compound & system & functional & remark & result \\
\hline
clean (110) facet of Mo & reaction MoO2(acac)2 → MoO(acac)2* + O* (MoO2(acac)2 = bis(acetylacetonato)dioxomolybdenum) at a full inhibitor layer of acetic acid (bound by AcOH → C2H3O* + O* + ½ H2; 3.9 per nm²), simulation cell cross-section 1.54 nm² & r2SCAN+rVV10 & - & shorter reacting Mo-O distance at the transition state 2.04 angstrom; longer forming-or-breaking Mo-O distance at the TS 2.65 angstrom \\
amorphous WO₃ with 4.1 OH/nm² (model of the native oxide on W) & reaction MoCl5 → MoCl4* + Cl* at a full inhibitor layer of (dimethylamino)trimethylsilane (bound by SiMe3(NMe2) + H* → SiC3H9* + C2H7N; 2.7 per nm²), simulation cell cross-section 1.46 nm² & r2SCAN+rVV10 & an unconfirmed saddle; one patch of a glass that a learned potential made & transition-state Mo–O distance (reacting atoms) 2.83 angstrom; transition-state Cl–W distance (reacting atoms) 4.34 angstrom; transition-state Mo–Cl distance (reacting atoms) 2.28 angstrom; transition-state O–W distance (reacting atoms) 1.72 angstrom \\
amorphous SiO₂ surface with an OH density of 4.1 nm⁻² & reaction MoF6 → MoF5* + F* at a full inhibitor layer of ethanol (bound by EtOH + OH* → C2H5O* + H2O; 3.4 per nm²), simulation cell cross-section 1.45 nm² & r2SCAN+rVV10 & one patch of a glass that a learned potential made; the slab has a lower form & transition-state Mo–O distance (reacting atoms) 2.23 angstrom; transition-state F–Si distance (reacting atoms) 2.07 angstrom; transition-state Mo–F distance (reacting atoms) 1.97 angstrom; transition-state O–Si distance (reacting atoms) 1.75 angstrom \\
amorphous Al₂O₃ surface with an OH density of 7.2 nm⁻² & reaction Mo(CO)6 → Mo(CO)5* + CO at a full inhibitor layer of benzenethiol (bound by PhSH + OH* → C6H5S* + H2O; 2.7 per nm²), simulation cell cross-section 1.11 nm² & r2SCAN+rVV10 & an unconfirmed saddle; one patch of a glass that a learned potential made; the slab has a lower form & transition-state Mo–O distance (reacting atoms) 2.78 angstrom; transition-state Mo–C distance (reacting atoms) 2.71 angstrom \\
amorphous TiO₂ surface with an OH density of 4.1 nm⁻² & reaction [C5H7O2]* + MoO2Cl2 → Cl* + [C5H7O2]MoO2Cl* at a full inhibitor layer of acetylacetone (enol) (bound by Hacac + OH* → C5H7O2* + H2O; 2.0 per nm²), less one molecule per cell,, simulation cell cross-section 1.46 nm² & r2SCAN+rVV10 & one patch of a glass that a learned potential made & transition-state Mo–O distance (reacting atoms) 1.99 angstrom; transition-state Cl–Ti distance (reacting atoms) 2.35 angstrom; transition-state Mo–Cl distance (reacting atoms) 3.76 angstrom; transition-state O–Ti distance (reacting atoms) 3.65 angstrom \\